Computed values

When the cesium silver bromide CsAgBr2 in Cmcm, No. 63 (ion: Ag, by: vacancy, directions: 1) is calculated with a learned potential (on structures that it relaxed and DFT didn't), the ML-potential V_Ag hopping barrier E_mig for the easiest percolating pathway is 0.41 eV.

When Mg-doped (10^16.2 cm⁻³) GaN alloyed with 15% AlN and grown at 1050 °C with an anion share of 1 is calculated with VASP (PBEsol), the thermal ionisation energy of the acceptor is 0.223 eV.

When the La-Ru compound LaRu in Pm-3m, No. 221 is calculated with PBE, the mean atomic volume is 22.6 Å3/atom.

We ran r2SCAN on the copper nickel oxide CuNiO3 in R-3, No. 148 and found that its mean atomic volume is 9.1 Å3/atom.

When Rb3Sr2Pd6Ge6 in I4/mmm is calculated with r2SCAN+rVV10, the ΔEf is -0.53 eV per atom.

We ran r2SCAN on the erbium copper phosphide ErCu2P2 in P-3m1, No. 164 (remark: 4f moments left out) and found that its net spin moment is 0.00 μB per atom.

We ran PBEsol on a H interstitial defect (H_i) in thulium nickel germanide TmNi2Ge2 in I4/mmm, No. 139 (remark: 4f moments left out) and found that its Eb of one added H atom is -0.17 eV, its relaxation volume of one H interstitial is 2.4 Å3 and its change in total cell magnetisation on addition of one hydrogen atom is 0.00 μ_B.

When the WC/2.4 nm HfO2/0.7 nm SiO2 gate stack with 3 N in the O layer is calculated with our DFT code (PBE), the VT is 0.165 V, the base-10 logarithm of the gate leakage current density is -5.96 A/cm², the metal gate EWF is 4.38 eV and the ideal work of separation is 6.41 J m-2.

When a neutral vacancy on the S sublattice (V_S) in palladium tantalum niobium sulfide PdTaNbS6 in Cm, No. 8 (S-rich chemical potentials) is calculated with r2SCAN+rVV10, the energy of formation is 1.76 eV.

When Tb2Cu2In in P4/mbm is calculated with r2SCAN (remark: 4f moments left out), the net spin moment is 0.00 μB per atom.

When zinc-doped CuI with a dopant concentration of 10^15.1 cm⁻³, grown at 350 °C and anion share 0.9 is calculated with HSE (33% exact exchange) with PBEsol spin-orbit shift, the thermal ionisation energy of the acceptor is 0.150 eV.

We ran HSE06+D3 on W2Se2IBr in P-4m2, No. 115 and found that its mean atomic volume is 21.8 Å3/atom.

When MgPtIn in Pnma is calculated with r2SCAN, the mean atomic volume is 19.1 Å3/atom.

We ran r2SCAN on PbLu3V4O16 in I-4 and found that its ΔEf is -2.90 eV per atom.

When TiN on 2.1 nm HfO2 and 0.7 nm SiO2, cap plane with 1 Al and 2 Zr, oxygen plane with 3 vacant, contact plane with 4 vacant is calculated with drift-diffusion with the PBEsol/HSE06 barrier, the VT is 0.306 V and the sheet carrier concentration in the channel is 5.60 10¹²/cm².

When lithium-doped CuInSe2 with a dopant concentration of 10^18 cm⁻³, grown at 600 °C with anion and copper shares of 1 and 0.76 respectively is calculated with VASP (PBEsol) (remark: a lower limit), the base-10 logarithm of the equilibrium solubility in cm⁻³ is 21.50.